{"compound": "intermetallic Y₅Zn₂Bi", "space_group": "I4/mcm", "system": "lithium dopant on a zinc site (Li_Zn), site fraction 1/8", "method": "r²SCAN", "substitution energy [eV]": 1.39}
{"compound": "yttrium copper oxide (YCu₃O₄)", "space_group": "Pm3̄n", "system": "neutral native oxygen interstitial (Oᵢ), 32-atom supercell, referenced to the pure elements", "method": "MS0", "remark": "doubtful: it includes the strain energy of another functional's geometry", "formation energy [eV]": 1.13}